OH⁻-induced splitting of In(OH)2(H2O)-PH2 (InP model cluster) at its In–P bond under aqueous conditions (4 further explicit waters, etchant at 1 mol/L, hydrolysis) was studied in LC-ωPBE-D3(BJ)/SMD//B3LYP-D4 (remark: this method missed its lab check; the metal has fewer neighbors than in many solids, so may react far more easily than its film; the metal may hold too few waters; ωB97M-V's barriers on metals are below measured ones), where its Gibbs energy barrier at 25 °C (largest rise from the reactants or any minimum reached first) equals 102.2 kJ/mol and its log10 of the Eyring rate per bond in s⁻¹ (25 °C, 1 mol/L of etchant) equals -5.1.

the aqueous-phase hydrolysis of the Si-Ge linkage by water in the SiH2(GeH3)-GeH3 cluster representing SiGe (1 further explicit water, in pure water, direct path with no adduct) was studied in LC-ωPBE-D3(BJ)/SMD//B3LYP-D4 (remark: this method missed its lab check; ωB97M-V's barriers for Ge and SiGe are far above those from measured etch rates), where its Gibbs energy barrier at 25 °C (largest rise from the reactants or any minimum reached first) equals 158.5 kJ/mol and its log10 of the Eyring rate per bond in s⁻¹ (25 °C, in pure water) equals -15.0.

Within ωB97M-V/SMD//B3LYP-D4, the aqueous-phase hydrolysis of the Al-P linkage by water in the Al(OH)2(H2O)-PH2 cluster representing AlP (3 further explicit waters, in pure water, an alternative to the lowest path found, hydrolysis) (remark: this method missed its lab check; the metal has fewer neighbors than in many solids, so may react far more easily than its film; the metal may hold too few waters; ωB97M-V's barriers on metals are below measured ones) is found to have a Gibbs energy barrier at 25 °C (largest rise from the reactants or any minimum reached first) of 49.2 kJ/mol.

Within LC-ωPBE-D3(BJ)/SMD//B3LYP-D4, the reaction of F⁻ with SiF3-CH2F in water that breaks the Si-C bond (cluster model of an as-made or post-plasma low-k film) (3 further explicit waters, etchant at 1 mol/L, an alternative to the lowest path found, associative path) (remark: this method missed its lab check; rough, as a constrained structure stands in for a saddle) is found to have a Gibbs energy barrier at 25 °C (largest rise from the reactants or any minimum reached first) of 124.2 kJ/mol.

Within ωB97M-V/SMD//B3LYP-D4, aqueous-phase Si–Si bond scission by water (aided by NH3) in the Si(SiH3)3-SiH3 cluster model of Si (3 further explicit waters, etchant at 1 mol/L, associative path) (remark: this method missed its lab check) is found to have a Gibbs energy barrier at 25 °C (largest rise from the reactants or any minimum reached first) of 110.5 kJ/mol, a log10 of the Eyring rate per bond in s⁻¹ (25 °C, 1 mol/L of etchant) of -6.6 and a log10 of the second-order Eyring rate constant per bond in L mol⁻¹ s⁻¹ (25 °C, dilute limit) of -6.6.

F⁻-mediated scission, with NH4⁺ present, of the Ge-Ge σ bond in Ge(GeH3)2(OH)-GeH3 in water (cluster model of germanium) (3 further explicit waters, etchant at 1 mol/L, its parts already together, an alternative to the lowest path found, associative path) was studied in ωB97M-V/SMD//B3LYP-D4 (remark: this method missed its lab check; rough, as a constrained structure stands in for a saddle; ωB97M-V's barriers for Ge and SiGe are far above those from measured etch rates), where its Gibbs energy barrier at 25 °C (largest rise from the reactants or any minimum reached first) equals 130.8 kJ/mol.

Ge–O bond cleavage by aqueous F⁻ in Ge(OH)F2-OSiH3 (a cluster model of SiGe oxide) (3 further explicit waters, etchant at 1 mol/L, an alternative to the lowest path found, associative path) was studied in r²SCAN-D4/SMD//B3LYP-D4 (remark: this method missed its lab check), where its Gibbs energy barrier at 25 °C (largest rise from the reactants or any minimum reached first) equals 29.4 kJ/mol.

Within r²SCAN-D4/SMD//B3LYP-D4, aqueous Ge–N bond scission via acid hydrolysis with H3O⁺ in a GeF3-NH2 cluster representing the oxidized surface of germanium nitride (3 further explicit waters, etchant at 1 mol/L, associative path) (remark: this method missed its lab check) is found to have a Gibbs energy barrier at 25 °C (largest rise from the reactants or any minimum reached first) of 100.6 kJ/mol and a log10 of the Eyring rate per bond in s⁻¹ (25 °C, 1 mol/L of etchant) of -4.8.

Within r²SCAN-D4/SMD//B3LYP-D4, B-N bond hydrolysis (aq) of the BN cluster model B(OH)2-NHBH2 (3 further explicit waters, in pure water, an alternative to the lowest path found, associative path) (remark: this method missed its lab check; a structure keeps a stray imaginary mode) is found to have a Gibbs energy barrier at 25 °C (largest rise from the reactants or any minimum reached first) of 92.3 kJ/mol.

the SiF3-NHSiH3 + NH4⁺/HF2⁻ reaction in water (Si–N cleavage, silicon nitride cluster model) (3 further explicit waters, etchant at 1 mol/L, its parts already together, an alternative to the lowest path found, associative path) was studied in r²SCAN-D4/SMD//B3LYP-D4 (remark: this method missed its lab check; rough, as a constrained structure stands in for a saddle; the vibrations don't confirm a saddle; ωB97M-V's Si-N barriers are far below those from measured etch rates), where its Gibbs energy barrier at 25 °C (largest rise from the reactants or any minimum reached first) equals 33.1 kJ/mol.

the aqueous-phase scission of the Si-O linkage by HF in the Si(CH3)(OH)2-OSiH3 cluster representing a low-κ SiCOH dielectric (2 further explicit waters, etchant at 1 mol/L, associative path) was studied in LC-ωPBE-D3(BJ)/SMD//B3LYP-D4 (remark: this method missed its lab check), where its Gibbs energy barrier at 25 °C (largest rise from the reactants or any minimum reached first) equals 73.4 kJ/mol and its log10 of the Eyring rate per bond in s⁻¹ (25 °C, 1 mol/L of etchant) equals -0.1.

the aqueous oxidation of the Si-Si bond of SiH3-SiH3 (a cluster model of silicon) by H2O2 (2 further explicit waters, etchant at 1 mol/L, an alternative to the lowest path found, multistep oxidation) was studied in r²SCAN-D4/SMD//B3LYP-D4 (remark: this method missed its lab check; a structure keeps a stray imaginary mode), where its Gibbs energy barrier at 25 °C (largest rise from the reactants or any minimum reached first) equals 117.2 kJ/mol.

Within ωB97M-V/C-PCM//B3LYP-D4, neutral hydrolysis of the Zr–N bond of Zr(OH)3-NHZr(OH)3 (a model cluster for the oxidized zirconium nitride surface) in water (3 further explicit waters, in pure water, hydrolysis) (remark: this method missed its lab check; rough, as its top isn't a saddle; the metal has fewer neighbors than in many solids, so may react far more easily than its film; the metal may hold too few waters; ωB97M-V's barriers on metals are below measured ones; forms with a further bridge, which can be much lower, were left out) is found to have a Gibbs energy barrier at 25 °C (largest rise from the reactants or any minimum reached first) of 67.5 kJ/mol and a log10 of the Eyring rate per bond in s⁻¹ (25 °C, in pure water) of 1.0.

Within PBE0-D3(BJ)/SMD//B3LYP-D4, HF2⁻-induced splitting of MoO2(OH)-OMoO2OH (MoO3 model cluster) at its Mo–O bond under aqueous conditions (3 further explicit waters, etchant at 1 mol/L, an alternative to the lowest path found, a path on which the metal first binds the new group) (remark: this method missed its lab check; the metal has fewer neighbors than in many solids, so may react far more easily than its film; the metal may hold too few waters; ωB97M-V's barriers on metals are below measured ones; forms with a further bridge, which can be much lower, were left out) is found to have a Gibbs energy barrier at 25 °C (largest rise from the reactants or any minimum reached first) of 28.1 kJ/mol.

the cleavage of the Si–Br bond in Si(SiH3)3–Br (a cluster model of halogen-etched silicon) by HF in aqueous solution (6 further explicit waters, etchant at 1 mol/L, associative path) was studied in ωB97M-V/C-PCM//B3LYP-D4 (remark: this method missed its lab check; rough, as its top isn't a saddle), where its Gibbs energy barrier at 25 °C (largest rise from the reactants or any minimum reached first) equals 46.6 kJ/mol and its log10 of the Eyring rate per bond in s⁻¹ (25 °C, 1 mol/L of etchant) equals 4.6.

the aqueous cleavage of the Ge-O bond of Ge(OH)3-OGe(OH)3 (a cluster model of GeO2) by acid hydrolysis with H3O⁺ (6 further explicit waters, etchant at 1 mol/L, an alternative to the lowest path found, associative path) was studied in LC-ωPBE-D3(BJ)/SMD//B3LYP-D4 (remark: this method missed its lab check; probably too high, as the hydronium must stay beside the bond), where its Gibbs energy barrier at 25 °C (largest rise from the reactants or any minimum reached first) equals 72.2 kJ/mol.

Within ωB97M-V/C-PCM//B3LYP-D4, H3O⁺-assisted cleavage of the Hf–O bond by HF in water for the Hf(OH)F2-OHf(OH)3 cluster model of HfO2 (3 further explicit waters, etchant at 1 mol/L, its parts already together, a path on which the metal first binds the new group) (remark: this method missed its lab check; the metal has fewer neighbors than in many solids, so may react far more easily than its film; the metal may hold too few waters; ωB97M-V's barriers on metals are below measured ones; forms with a further bridge, which can be much lower, were left out) is found to have a Gibbs energy barrier at 25 °C (largest rise from the reactants or any minimum reached first) of 45.0 kJ/mol and a log10 of the Eyring rate per bond in s⁻¹ (25 °C, 1 mol/L of preassociated etchant) of 4.9.

Within LC-ωPBE-D3(BJ)/SMD//B3LYP-D4, the aqueous cleavage of the Ge-O bond of Ge(GeH3)2(OH)-OGeH3 (a cluster model of germanium's native oxide) by HCl (3 further explicit waters, etchant at 1 mol/L, its parts already together, associative path) (remark: this method missed its lab check) is found to have a Gibbs energy barrier at 25 °C (largest rise from the reactants or any minimum reached first) of 20.5 kJ/mol and a log10 of the Eyring rate per bond in s⁻¹ (25 °C, 1 mol/L of preassociated etchant) of 9.2.

Within LC-ωPBE-D3(BJ)/SMD//B3LYP-D4, Ge–H bond cleavage in the germanium cluster model GeH2(GeH3)-H by NH2O⁻ in aqueous solution (3 further explicit waters, etchant at 1 mol/L, associative path) (remark: this method missed its lab check; ωB97M-V's barriers for Ge and SiGe are far above those from measured etch rates) is found to have a Gibbs energy barrier at 25 °C (largest rise from the reactants or any minimum reached first) of 127.2 kJ/mol and a log10 of the Eyring rate per bond in s⁻¹ (25 °C, 1 mol/L of etchant) of -9.5.

Within LC-ωPBE-D3(BJ)/SMD//B3LYP-D4, the In(OH)2(H2O)-PH2 + H2O2 reaction in water (In–P bond oxidation, cluster model of InP) (no further explicit waters, etchant at 1 mol/L, an alternative to the lowest path found, multistep oxidation) (remark: this method missed its lab check; the vibrations don't confirm a saddle; the metal has fewer neighbors than in many solids, so may react far more easily than its film; the metal may hold too few waters; ωB97M-V's barriers on metals are below measured ones) is found to have a Gibbs energy barrier at 25 °C (largest rise from the reactants or any minimum reached first) of 151.8 kJ/mol.

Within ωB97M-V/C-PCM//B3LYP-D4, HF attack on a Si(OH)F2-OSiH3 cluster representing SiO2 with Si–O bond rupture in aqueous medium (6 further explicit waters, etchant at 1 mol/L, associative path) (remark: this method missed its lab check) is found to have a Gibbs energy barrier at 25 °C (largest rise from the reactants or any minimum reached first) of 41.9 kJ/mol and a log10 of the Eyring rate per bond in s⁻¹ (25 °C, 1 mol/L of etchant) of 5.5.

wet etching of the Si-O bond of SiF3-OAl(OH)3⁻ by HF2⁻ (cluster model of a silicate of Al) (3 further explicit waters, etchant at 1 mol/L, an alternative to the lowest path found, associative path) was studied in ωB97M-V/SMD//B3LYP-D4 (remark: this method missed its lab check; continuum solvation is poor at so high a charge; the metal has fewer neighbors than in many solids, so may react far more easily than its film; the metal may hold too few waters; forms with a further bridge, which can be much lower, were left out), where its Gibbs energy barrier at 25 °C (largest rise from the reactants or any minimum reached first) equals 50.8 kJ/mol.

Within ωB97M-V/C-PCM//B3LYP-D4, the aqueous cleavage of the Ge-H bond of GeH(SiH3)2-H (a cluster model of SiGe) by HF with H3O⁺ (3 further explicit waters, etchant at 1 mol/L, its parts already together, direct path with no adduct) (remark: this method missed its lab check; ωB97M-V's barriers for Ge and SiGe are far above those from measured etch rates) is found to have a Gibbs energy barrier at 25 °C (largest rise from the reactants or any minimum reached first) of 143.9 kJ/mol and a log10 of the Eyring rate per bond in s⁻¹ (25 °C, 1 mol/L of preassociated etchant) of -12.4.

Within ωB97M-V/C-PCM//B3LYP-D4, the aqueous cleavage of the Si-O bond of Si(CH2CH2CF3)(CH3)2-OSiH3 (a cluster model of a silylated oxide or low-k film) by acid hydrolysis with H3O⁺ (3 further explicit waters, etchant at 1 mol/L, associative path) (remark: this method missed its lab check; probably too high, as the hydronium must stay beside the bond) is found to have a Gibbs energy barrier at 25 °C (largest rise from the reactants or any minimum reached first) of 102.5 kJ/mol and a log10 of the Eyring rate per bond in s⁻¹ (25 °C, 1 mol/L of etchant) of -5.2.

OH⁻-induced splitting of Zr(OH)3-OZr(OH)3 (ZrO2 model cluster) at its Zr–O bond under aqueous conditions (4 further explicit waters, etchant at 1 mol/L, hydrolysis) was studied in ωB97M-V/SMD//B3LYP-D4 (remark: this method missed its lab check; the metal has fewer neighbors than in many solids, so may react far more easily than its film; the metal may hold too few waters; ωB97M-V's barriers on metals are below measured ones; forms with a further bridge, which can be much lower, were left out), where its Gibbs energy barrier at 25 °C (largest rise from the reactants or any minimum reached first) equals 45.8 kJ/mol and its log10 of the Eyring rate per bond in s⁻¹ (25 °C, 1 mol/L of etchant) equals 4.8.

Within LC-ωPBE-D3(BJ)/SMD//B3LYP-D4, H3PO4-mediated Si–N bond breaking with H3O⁺ participation in the Si(NH2)F2-N(SiH3)2 cluster model of SiN_x in aqueous media (3 further explicit waters, etchant at 1 mol/L, its parts already together, associative path) (remark: this method missed its lab check; probably overstates the barrier, as another protonated group would leave first; ωB97M-V's Si-N barriers are far below those from measured etch rates) is found to have a Gibbs energy barrier at 25 °C (largest rise from the reactants or any minimum reached first) of 39.6 kJ/mol and a log10 of the Eyring rate per bond in s⁻¹ (25 °C, 1 mol/L of preassociated etchant) of 5.9.

Within ωB97M-V/C-PCM//B3LYP-D4, H2O2 cleavage of the Ga-N bond in Ga(NH2)2(NH3)-NHGa(NH2)2(NH3), a cluster model of GaN, in aqueous solution, with the O-O bond of H2O2 left intact (3 further explicit waters, etchant at 1 mol/L, a path on which the metal first binds the new group) (remark: this method missed its lab check; the metal has fewer neighbors than in many solids, so may react far more easily than its film; the metal may hold too few waters; ωB97M-V's barriers on metals are below measured ones; forms with a further bridge, which can be much lower, were left out) is found to have a Gibbs energy barrier at 25 °C (largest rise from the reactants or any minimum reached first) of 38.7 kJ/mol and a log10 of the Eyring rate per bond in s⁻¹ (25 °C, 1 mol/L of etchant) of 6.0.

Within r²SCAN-D4/SMD//B3LYP-D4, HCl attack on a Ge(OGeH3)2(OH)-OGeH3 cluster representing GeO2 with Ge–O bond rupture in aqueous medium (3 further explicit waters, etchant at 1 mol/L, its parts already together, associative path) (remark: this method missed its lab check) is found to have a Gibbs energy barrier at 25 °C (largest rise from the reactants or any minimum reached first) of 31.7 kJ/mol and a log10 of the Eyring rate per bond in s⁻¹ (25 °C, 1 mol/L of preassociated etchant) of 7.2.

reaction of aqueous OH⁻ with the SiF3–AsH2 cluster (As-doped Si model) breaking the Si–As bond (3 further explicit waters, etchant at 1 mol/L, associative path) was studied in PBE0-D3(BJ)/SMD//B3LYP-D4 (remark: this method missed its lab check), where its Gibbs energy barrier at 25 °C (largest rise from the reactants or any minimum reached first) equals 42.7 kJ/mol and its log10 of the Eyring rate per bond in s⁻¹ (25 °C, 1 mol/L of etchant) equals 5.3.

Within PBE0-D3(BJ)/SMD//B3LYP-D4, Mo-N bond breaking at the oxidized surface of molybdenum nitride (modeled by the cluster MoO2(OH)-NHMoO2OH) by an aqueous F⁻ etchant (3 further explicit waters, etchant at 1 mol/L, a path on which the metal first binds the new group) (remark: this method missed its lab check; the metal has fewer neighbors than in many solids, so may react far more easily than its film; the metal may hold too few waters; ωB97M-V's barriers on metals are below measured ones; forms with a further bridge, which can be much lower, were left out) is found to have a Gibbs energy barrier at 25 °C (largest rise from the reactants or any minimum reached first) of 8.4 kJ/mol and a log10 of the Eyring rate per bond in s⁻¹ (25 °C, 1 mol/L of etchant) of 11.3.

the aqueous-phase oxidation of GeH2F-SiH3 (a cluster representing SiGe) at the Ge-Si bond by the HO2⁻ ion (3 further explicit waters, etchant at 1 mol/L, multistep oxidation) was studied in ωB97M-V/C-PCM//B3LYP-D4 (remark: this method missed its lab check; counts from a minimum that may not be reached; ωB97M-V's barriers for Ge and SiGe are far above those from measured etch rates), where its Gibbs energy barrier at 25 °C (largest rise from the reactants or any minimum reached first, even off the path) equals 36.4 kJ/mol and its log10 of the Eyring rate per bond in s⁻¹ (25 °C, 1 mol/L of etchant) equals 6.4.

NH3-mediated hydrolytic Ge–Ge scission of GeH2(OH)-GeH3, a cluster model for germanium, in water (3 further explicit waters, etchant at 1 mol/L, associative path) was studied in LC-ωPBE-D3(BJ)/SMD//B3LYP-D4 (remark: this method missed its lab check; ωB97M-V's barriers for Ge and SiGe are far above those from measured etch rates), where its Gibbs energy barrier at 25 °C (largest rise from the reactants or any minimum reached first) equals 119.8 kJ/mol and its log10 of the Eyring rate per bond in s⁻¹ (25 °C, 1 mol/L of etchant) equals -8.2.